scalar-relativistic MP2 predicts that the copper–lutetium neutral-atom pair in isolation (lowest-energy electronic solution found, classical scattering integral over the repulsive part of the pair potential, energy as ECM) (remark: not checked against measurements; less sure, as one determinant describes the pair poorly) has an elastic momentum-transfer cross section Qm at 100 eV of 4.06 Å² and an elastic momentum-transfer cross section Qm at 300 eV of 2.65 Å².

scalar-relativistic ωB97M-V gives the chromium–lutetium neutral-atom pair in isolation (lowest-energy electronic solution found, classical scattering integral over the repulsive part of the pair potential, energy as ECM) (remark: not checked against measurements) an elastic momentum-transfer cross section Qm at 100 eV of 3.88 Å², an elastic momentum-transfer cross section Qm at 300 eV of 2.52 Å², an elastic momentum-transfer cross section Qm at 1000 eV of 1.46 Å² and an elastic momentum-transfer cross section Qm at 3000 eV of 0.798 Å².

scalar-relativistic Hartree-Fock predicts that the argon–yttrium neutral-atom pair in isolation (lowest-energy electronic solution found, classical scattering integral over the repulsive part of the pair potential, energy as ECM) (remark: not checked against measurements) has an elastic momentum-transfer cross section Qm at 100 eV of 4.52 Å², an elastic momentum-transfer cross section Qm at 300 eV of 2.57 Å², an elastic momentum-transfer cross section Qm at 1000 eV of 1.23 Å² and an elastic momentum-transfer cross section Qm at 3000 eV of 0.586 Å².

scalar-relativistic ωB97M-V predicts that the sodium–platinum neutral-atom pair in isolation (lowest-energy electronic solution found, classical scattering integral over the repulsive part of the pair potential, energy as ECM) (remark: not checked against measurements) has an elastic momentum-transfer cross section Qm at 100 eV of 3.65 Å², an elastic momentum-transfer cross section Qm at 300 eV of 2.23 Å², an elastic momentum-transfer cross section Qm at 1000 eV of 1.15 Å² and an elastic momentum-transfer cross section Qm at 3000 eV of 0.575 Å².

scalar-relativistic CCSD(T) gives the strontium–antimony neutral-atom pair in isolation (lowest-energy electronic solution found, classical scattering integral over the repulsive part of the pair potential, energy as ECM) (remark: not checked against measurements) an elastic momentum-transfer cross section Qm at 100 eV of 5.59 Å², an elastic momentum-transfer cross section Qm at 300 eV of 3.40 Å², an elastic momentum-transfer cross section Qm at 1000 eV of 1.86 Å² and an elastic momentum-transfer cross section Qm at 3000 eV of 0.979 Å².

scalar-relativistic PBE0 gives an isolated pair of neutral Kr and W atoms (lowest electronic state found, classical scattering by the repulsive part of the potential, by centre-of-mass energy) (remark: not checked against measurements) an elastic momentum-transfer cross section Qm at 100 eV of 5.10 Å², an elastic momentum-transfer cross section Qm at 300 eV of 3.22 Å², an elastic momentum-transfer cross section Qm at 1000 eV of 1.80 Å² and an elastic momentum-transfer cross section Qm at 3000 eV of 0.996 Å².

scalar-relativistic CCSD(T) gives the beryllium–copper neutral-atom pair in isolation (lowest-energy electronic solution found, classical scattering integral over the repulsive part of the pair potential, energy as ECM) (remark: not checked against measurements) an elastic momentum-transfer cross section Qm at 100 eV of 1.69 Å², an elastic momentum-transfer cross section Qm at 300 eV of 0.917 Å², an elastic momentum-transfer cross section Qm at 1000 eV of 0.384 Å² and an elastic momentum-transfer cross section Qm at 3000 eV of 0.153 Å².

scalar-relativistic Hartree-Fock predicts that the helium–germanium neutral-atom pair in isolation (lowest-energy electronic solution found, classical scattering integral over the repulsive part of the pair potential, energy as ECM) (remark: not checked against measurements) has an elastic momentum-transfer cross section Qm at 100 eV of 1.36 Å², an elastic momentum-transfer cross section Qm at 300 eV of 0.637 Å², an elastic momentum-transfer cross section Qm at 1000 eV of 0.240 Å² and an elastic momentum-transfer cross section Qm at 3000 eV of 0.0871 Å².